Calculated properties

Ru(0001) (clean surface), reaction Ti(NMe2)4 → Ti(NMe2)3* + NMe2* (Ti(NMe2)4 = tetrakis(dimethylamido)titanium) at a full inhibitor layer of acetic acid (bound by AcOH → C2H3O2* + ½ H2; 7.6 per nm²), supercell area 1.57 nm², p_gas = 10 Pa
functional: transition-state theory on optB88-vdW//r²SCAN+rVV10
remark: not checked against measurements; from a constrained structure, not a true saddle; its electronic state is in doubt; the inhibitors move aside, over an unknown barrier; with estimated vibrations
log10 of the rate constant of the reaction from the adsorbed state in s⁻¹ (250 °C): -53.6

W5Si3 (I4/mcm), off-center O on W's site, the 4b W site
functional: r²SCAN + defect scattering theory
remark: not checked against measurements; spin-orbit coupling would change it
residual resistivity in the dilute limit (averaged over directions): 57.8 μΩ cm per at.%
residual resistivity in the dilute limit (along a): 51.2 μΩ cm per at.%
residual resistivity in the dilute limit (along c): 70.9 μΩ cm per at.%

methyl alcohol adsorbed on an uncovered titanium (0001) surface, 0.84 intact molecules per nm²
functional: RPBE
remark: the slab's magnetism is unchecked; at best metastable, as a reacted form is lower in r2SCAN+rVV10
shortest bond from adsorbate O to surface Ti: 2.42 Å

InGaZnO4 quenched into the amorphous state at 270 K ps⁻¹, O atom (bonded to 3 In and 1 Zn; 3.90 Å from the defect) at an O vacancy holding two H (charge 0; as two H on metals; the missing O was bonded to 1 In, 1 Ga and 2 Zn; nearest metals Ga at 1.8 Å, Zn at 2.0 Å, In at 2.2 Å, Zn at 2.3 Å and In at 3.6 Å)
functional: r2SCAN
remark: not checked against measurements; a learned potential made the glass; with the core hole its sign may differ
initial-state O 1s binding-energy shift (relative to its element's mean in the defect-free film): -0.11 eV
initial-state O 1s binding-energy shift (relative to the same atom without the defect): 0.03 eV

a-InGaZnO (In:Ga:Zn = 2:2:1), In atom (bonded to 6 O; 2.71 Å from the defect) at interstitial H (charge -1; as H on metal; nearest metals Ga at 1.8 Å, In at 2.0 Å, In at 2.7 Å, In at 3.0 Å and Ga at 3.0 Å)
functional: r2SCAN
remark: such values missed their lab check, which had only other elements; a learned potential made the glass; usually not the lowest form at this charge
quadrupole coupling C_Q of ¹¹⁵In: 174 MHz
field-gradient asymmetry η: 0.15

H-terminated Si(110) (one H per top-layer Si atom), reaction Si-H* + SiHCl3 → Si-Cl* + SiH2Cl2, supercell area 1.25 nm², p_gas = 10 Pa
functional: transition-state theory on optB88-vdW//r²SCAN+rVV10
remark: not checked against measurements
log10 of the rate constant of desorption of the gaseous product in s⁻¹ (250 °C): 12.8

amorphous HfO2 surface bearing 6.7 OH groups per nm², reaction O-H* + HfCpCl3 → O-Hf(C5H5)Cl2* + HCl (HfCpCl3 = trichloro(cyclopentadienyl)hafnium) at a full inhibitor layer of bis(dimethylamino)dimethylsilane (bound by SiMe2(NMe2)2 + H* → SiC4H12N* + C2H7N; 1.7 per nm²), supercell area 1.19 nm², p_gas = 10 Pa
functional: transition-state theory on ωB97M-V//r²SCAN+rVV10
remark: not checked against measurements; from a constrained structure, not a true saddle; one patch of a glass that a learned potential made; with estimated vibrations
log10 of the rate constant of the reaction from the adsorbed state in s⁻¹ (250 °C): 12.5
log10 of the reaction probability per collision (250 °C): -7.9

SiH3I(ads) on IrSi(011) (b < a < c setting) with outermost Si layer
functional: rev-vdW-DF2
remark: this method missed its lab check on binding energies; some starts fell apart, so it may be short-lived
harmonic free energy of adsorption at 10 Pa (200 °C): 0.58 eV
harmonic free energy of adsorption at 10 Pa (300 °C): 0.81 eV
harmonic free energy of adsorption at 10 Pa (400 °C): 1.04 eV

fragmentation pathway [Mg(SiH3)Cl]⁺ → Mg(SiH3) + [Cl]⁺ (gas phase)
functional: ωB97M-V//ωB97X-D3(BJ)
remark: not checked against measurements
dissociation energy at 0 K: 8.82 eV

4H-SiC (P63mc), interstitial Mg, 4H polytype, charge +2, no free-carrier scattering, 1e20 defects/cm³, 300 K, relaxation-time approximation
functional: r²SCAN + T-matrix and Boltzmann transport
remark: this method missed its lab check on dopants that give free carriers; the defect's scattering is probably a little low
phonon frequency (below which 50% of the heat is carried): 3.7 THz
phonon mean free path (below which 50% of the heat is carried): 1100 nm

amorphous Ga2O3, Ga atom (neighbours O at 1.82, 1.84, 1.89 and 1.91 Å; H at 1.79 Å; nearest metal Ga at 3.05 Å; 1.79 Å from the defect) at interstitial H (charge 0; as H on metal; nearest metals Ga at 1.8 Å, Ga at 2.5 Å, Ga at 2.5 Å, Ga at 2.8 Å and Ga at 3.0 Å)
functional: LAK on r²SCAN geometries
remark: a learned potential made the glass; the isotropic part lacks core polarization; this form is never the stable one in HSE06
isotropic ⁶⁹Ga hyperfine coupling: -208 MHz
principal ⁶⁹Ga hyperfine value (smallest in size): -174 MHz
principal ⁶⁹Ga hyperfine value (middle in size): -221 MHz
principal ⁶⁹Ga hyperfine value (largest in size): -228 MHz

bare TiN(100) surface, reaction Ru(dmbd)(CO)3 → Ru(CO)3* + dmbd* (Ru(dmbd)(CO)3 = tricarbonyl(2,3-dimethylbutadiene)ruthenium) at a full inhibitor layer of butanethiol (bound by BuSH → C4H9S* + ½ H2; 5.6 per nm²), less one molecule per cell,, 1.78 nm² surface unit cell
functional: optB88-vdW//r²SCAN+rVV10
remark: not checked against measurements; from a constrained structure, not a true saddle; its electronic state is in doubt; the inhibitors move aside, over an unknown barrier; the reference layer relaxed to a lower form
activation barrier (from the adsorbed state): 4.88 eV

gas-phase negative-ion formation process SeS + e⁻ → S⁻ + Se
functional: B2GP-PLYP-D3(BJ)//ωB97X-D3(BJ)
remark: not checked against measurements
thermochemical threshold energy at 0 K: 1.77 eV

gas-phase dissociative ionization e⁻ + CrMe2 → CrMe + CH3⁺ + 2 e⁻
functional: CCSD(T)//ωB97X-D3(BJ)
remark: not checked against measurements
thermochemical threshold energy at 0 K: 11.91 eV

SiOCH, modeled as methylated amorphous SiO2 with 2.8 Si-CH3 and 1.4 OH per nm², reaction O-H* + HfCp2Cl2 → O-Hf(C5H5)2Cl* + HCl (HfCp2Cl2 = dichlorobis(cyclopentadienyl)hafnium), 1.45 nm² surface unit cell
functional: optB88-vdW//r²SCAN+rVV10
remark: r2SCAN+rVV10 missed its lab check on barriers; one patch of a glass that a learned potential made; the slab may have a lower form
activation barrier (from the adsorbed state): 0.66 eV
transition-state energy (relative to the separated reactants): -0.41 eV

a parallel bilayer of MoS2 in AbA BcB stacking, under a vertical pressure of 4 GPa, sites lettered from the bottom, anions in capitals
functional: HSE06 on r²SCAN+rVV10 geometries
remark: not checked against measurements
valence band maximum relative to the vacuum above (at Γ): -5.709 eV
share of the valence band maximum on layer 1 from the bottom: 46 %
share of the valence band maximum on layer 2 from the bottom: 54 %
conduction band minimum relative to the vacuum above (at K): -4.361 eV
share of the conduction band minimum on layer 1 from the bottom: 100 %
share of the conduction band minimum on layer 2 from the bottom: 0.00 %

O/GaN(10-10) (single adatom, bare surface)
functional: HSE06+D3(BJ)//r²SCAN+rVV10
remark: not checked against measurements
adsorption energy from the free atom (negative if bound): -3.124 eV

Ce-doped SnO2 (P42/mnm, 6.25% of Sn sites substituted, 1.7×10²¹ cm⁻³), periodically repeated neutral dopants, lattice constants fixed at the undoped r2SCAN values, no SOC
functional: HSE06 on r²SCAN geometries
remark: not checked against measurements
number of free carriers per dopant in the host's bands: 0.00
calculated band gap of the undoped host: 2.827 eV
calculated gap between the doped cell's filled and empty bands (at the sampled k-points): 3.204 eV

the gas-phase dissociative electron attachment e⁻ + pyrrole → C4H4N⁻ (SMILES C1=C[N]C=C1) + H
functional: r²SCAN-D4//ωB97X-D3(BJ)
remark: not checked against measurements
thermochemical threshold energy at 0 K: 1.91 eV

gas-phase reaction Co(MeCp)2 → Co(MeCp) + MeCp
functional: ωB97M-V//PBE0-D3(BJ)
remark: not checked against measurements; unsure, as CCSD(T) disagrees; a ground state's spin is unsure
bond dissociation enthalpy at 298 K: 348.6 kJ/mol
Gibbs energy of reaction at 298 K and 1 bar: 286 kJ/mol
Gibbs energy of reaction at 500 K and 1 bar: 242 kJ/mol
Gibbs energy of reaction at 700 K and 1 bar: 200 kJ/mol

gas-phase dissociation ZrCl2(OMe)2⁻ → ZrCl(OMe)2⁻ + Cl
functional: ωB97M-V//ωB97X-D3(BJ)
remark: not checked against measurements
dissociation energy at 0 K: 5.00 eV

gas-phase reaction InH2(SH) → InH2 + SH
functional: a collision-limit estimate on ωB97M(2)//PBE0-D3(BJ)
remark: not checked against measurements
log10 of an upper bound on the high-pressure rate constant in s⁻¹ (200 °C): -19.7
log10 of an upper bound on the high-pressure rate constant in s⁻¹ (300 °C): -13.3
log10 of an upper bound on the high-pressure rate constant in s⁻¹ (400 °C): -8.9

wurtzite CdS (P63mc), Ru on Cd's site
functional: DD-RSH-CAM
distance from the Ru atom to its nearest neighbour, S (charge +2): 2.23 Å
displacement of the Ru atom from the lattice site (charge +2): 0.02 Å
distance from the Ru atom to its nearest neighbour, S (charge 0): 2.47 Å
displacement of the Ru atom from the lattice site (charge 0): 0.02 Å

W(110) (clean surface), reaction Hf(NEtMe)4 → C12H31HfN4* + H* (by C-H scission; Hf(NEtMe)4 = tetrakis(ethylmethylamido)hafnium) at a full inhibitor layer of trimethoxy(propyl)silane (bound by Si(nPr)(OMe)3 → SiC5H13O2* + CH2O* + ½ H2; 2.0 per nm²), 1.48 nm² surface unit cell
functional: r²SCAN+rVV10
remark: not checked against measurements; an unconfirmed saddle; the inhibitors move aside, over an unknown barrier
transition-state energy (relative to the separated reactants): 0.63 eV
activation barrier (from the adsorbed state): 1.63 eV
shift of the transition-state energy by the inhibitor (inhibited less uninhibited surface, each at its best site): 4.04 eV